Calculated properties

## F/a-HfO₂ at 6.7 F atoms nm⁻², N atom (bonded to 2 C and Hf) of intact adsorbed HfCp(NMe2)3, surface coverage 0.84 nm⁻²
r2SCAN ΔSCF on r2SCAN+rVV10 geometries results
remark: not checked against measurements; one small patch, and a learned potential made the glass; the surface is metastable, as it has a lower form
nitrogen 1s core-electron binding-energy shift relative to N bonded to 2 C and Hf in gaseous HfCp(NMe2)3, averaged over 3 such atoms: 0.81 eV
initial-state effect on the N 1s CLBE shift, referenced to N bonded to 2 C and Hf in HfCp(NMe2)3 vapor, mean over 3 such atoms: 1.84 eV
final-state component of the N 1s XPS shift relative to N with 2 C and Hf neighbors in gaseous cyclopentadienyltris(dimethylamido)hafnium, a mean over 3 such atoms: -1.03 eV

## NH₂- and NH-covered beta-phase Si₃N₄(0001) (6.0 and 6.0 per nm², respectively), N atom (in Cl3H5HfN3Ti; bonded to 2 H and Hf; donating an H bond to N) of the adsorbed product of the step Hf-N-H* + TiCl4 → Hf-N-TiCl3* + HCl (earlier: HfCl4 binds at N-H and loses Cl as HCl, then NH3 replaces the grafted group's Cl with NH2, releasing HCl (three times)), surface coverage 0.67 nm⁻²
HSE06 ΔSCF on r2SCAN+rVV10 geometries results
remark: not checked against measurements; the product may have lower forms
XPS chemical shift of N 1s vs. N bonded to 3 H in NH₃(g): -4.49 eV

## hydroxylated anatase TiO2(001), with 4.7 terminal OH per nm², N atom (in C8H26N4Zr; bonded to 2 C and Zr; one of 2 alike) of reacted Zr(NMe2)4 (turned into C8H26N4Zr (with H2 from the slab, on O)), coverage 0.78 per nm²
PBEsol ΔSCF on r2SCAN+rVV10 geometries results
remark: not checked against measurements; the real surface's full reconstruction is left out; other products may be lower
change in N 1s binding energy from that of N bonded to 2 C and Zr in tetrakis(dimethylamino)zirconium vapour: 0.27 eV

## aluminum nitride AlN, Li–Ti complex (Li_Al–Ti_Al), charge -1, atom: N with 1 Ti at 1.83 Å, 2 Al at 1.86 Å and 1 Li at 2.12 Å, 1.8 Å from the defect
r2SCAN ΔSCF results
remark: such values missed their lab check
N 1s BE shift vs. pristine crystal: -0.90 eV
initial-state contribution to the N 1s core-level shift relative to the perfect crystal: -0.48 eV
core-hole screening component of the nitrogen 1s XPS chemical shift vs. the defect-free crystal: -0.42 eV

## dried amorphous SiO2, with strained, exposed Si and 1.4 free OH per nm², N atom (bonded to 2 C and Ta; one of 3 alike) of intact adsorbed Ta(NMe2)5, coverage 0.69 per nm²
HSE06 ΔSCF on r2SCAN+rVV10 geometries results
remark: not checked against measurements; one small patch, and a learned potential made the glass; the surface is metastable, as it has a lower form; at best metastable, as a reacted form is lower
core-level N 1s binding-energy shift relative to N bonded to 2 C and Ta in gaseous Ta(NMe2)5, a mean over 5 such atoms: 1.52 eV

## bare RuAl(110) surface, N atom (bonded to 2 C and Zr, and to Al of the surface) of intact adsorbed ZrCp(NMe2)3, surface coverage 1.00 nm⁻²
r2SCAN ΔSCF on r2SCAN+rVV10 geometries results
remark: not checked against measurements
core-level N 1s binding-energy shift (relative to N bonded to 2 C and Zr in gaseous ZrCp(NMe2)3, a mean over 3 such atoms, after adding the adsorbate-free surface's work function): 0.37 eV
initial-state part of the N 1s shift (relative to N bonded to 2 C and Zr in gaseous ZrCp(NMe2)3, a mean over 3 such atoms, after adding the adsorbate-free surface's work function): 2.43 eV
final-state (screening) part of the N 1s shift (relative to N bonded to 2 C and Zr in gaseous ZrCp(NMe2)3, a mean over 3 such atoms, after adding the adsorbate-free surface's work function): -2.06 eV

## clean (10-10) surface of wurtzite ZnO, N atom (in C4H10N; bonded to 2 C, and to 2 Zn of the surface) of the adsorbed product of the step SiH2(NEt2)2 → SiH2(NEt2)* + NEt2*, surface coverage 0.75 nm⁻²
r2SCAN ΔSCF on r2SCAN+rVV10 geometries results
remark: not checked against measurements; the product may have lower forms
ΔE_B(N 1s) vs. N bonded to 2 C and Si in gas-phase SiH2(NEt2)2: -0.41 eV
initial-state part of the N 1s shift (relative to N bonded to 2 C and Si in gaseous SiH2(NEt2)2): 1.37 eV
final-state (screening) part of the N 1s shift (relative to N bonded to 2 C and Si in gaseous SiH2(NEt2)2): -1.78 eV

## hydroxylated hexagonal La2O3(0001), with 10.0 OH per nm², N atom (in C6H18N3Ti; bonded to 2 C and Ti; accepting an H bond from O; one of 3 alike) of the adsorbed product of the step O-H* + Ti(NMe2)4 → O-Ti(NMe2)3* + HNMe2, coverage 0.83 per nm²
r2SCAN ΔSCF on r2SCAN+rVV10 geometries results
remark: not checked against measurements; one of several forms of this termination; the surface is metastable, as it has a lower form; the product may have lower forms; a little less sure, as it converged slowly
N 1s photoemission binding-energy shift ΔE_b from the N site bonded to 2 C and Ti in an isolated TDMAT molecule: -1.58 eV
final-state (screening) part of the N 1s shift (relative to N bonded to 2 C and Ti in gaseous Ti(NMe2)4): -0.79 eV

## fully strained Al₀.₂₅Ga₀.₇₅N on (0001) GaN, N atom (bonded to 1 Al at 1.89 Å and 3 Ga at 1.93 to 1.98 Å; 3.2 Å from the defect's centre; 1.0 Å into the Al0.25Ga0.75N from the interface at the Ga face (0001) of GaN) at an N vacancy (charge -1; 1.0 Å into the Al0.25Ga0.75N from the interface at the Ga face (0001) of GaN) in a stack
r2SCAN ΔSCF on HSE06 geometries results
remark: atoms' shifts narrowly missed their lab check; one small model of the interface; the alloy is an ordered stand-in; includes this model's interface dipole
N 1s XPS peak shift towards higher binding energy from the mean peak position inside defect-free GaN: -0.63 eV

## bare TiN(100) surface, N atom (bonded to 2 C and Sn; N-C 1.44 Å, N-Sn 2.02 Å) of intact adsorbed Sn(NMe2)4, surface coverage 0.86 nm⁻²
PBEsol ΔSCF on r2SCAN+rVV10 geometries results
remark: not checked against measurements; at best metastable, as a reacted form is lower; the hole is probably overscreened in this small cell; a charge-transfer final state, so the main line may lie higher
N 1s BE shift vs. N bonded to 2 C and Sn in Sn(NMe2)4(g) (WF of adsorbate-free surface added): -1.15 eV

## Si(001)–Si₃N₄ interface, N atom (bonded to 3 Si at 1.75 to 1.77 Å; 2.2 Å from the defect's centre; 4.4 Å into the amorphous Si3N4 from the interface) at interstitial H (charge -1; 4.6 Å into the amorphous Si3N4 from the interface) in a stack
HSE06 ΔSCF results
remark: atoms' shifts narrowly missed their lab check; one small model of the interface
N 1s XPS peak shift toward higher binding energy from the average position inside the amorphous Si₃N₄ before the defect is introduced: -0.27 eV

## bare TiSi₂ (001) substrate (C54 phase), N atom (bonded to H, C and Si, and to Si of the surface) of intact adsorbed SiH2(NHtBu)2, surface coverage 0.64 nm⁻²
RPBE ΔSCF on r2SCAN+rVV10 geometries results
remark: not checked against measurements; the thin slab distorts; the surface is metastable, as it has a lower form; at best metastable, as a reacted form is lower
core-level N 1s binding-energy shift (relative to N bonded to H, C and Si in gaseous SiH2(NHtBu)2, after adding the adsorbate-free surface's work function): -0.73 eV